GAM gives an atomically thin sheet of MnPSe4 [C2/m] (number of layers: 1) (remark: doubtful: it includes the strain energy of another functional's geometry) an energy of formation of 0.06 eV per atom.